Task: estimate the ωB97X-D3(BJ) result for gaseous RuF(CO)4 (name: tetracarbonylfluororuthenium).
Answer: maximum C-Ru-F angle 168 degrees